DFT results

formula; case; functional; remark; energy change on moving the defect from bulk RuAl to the boundary (negative if energetically favourable) [eV]
diffusion of the pair of substitutional Cl and a vacancy on Ru sites along the Σ7 (321)[-111] symmetric tilt grain boundary in CsCl-type RuAl; -; GGA-PBEsol; not checked against measurements; -2.18
diffusion of the interstitial F along the coincidence interface of RuAl(110) with Ti-terminated TiN(111); surface cell ratio 13:21, misorientation 11.3°, ε1 = 1.7% and ε2 = -1.2% in TiN; GGA-PBEsol; "the same calculation in r2SCAN missed its lab check; an idealized interface"; -3.15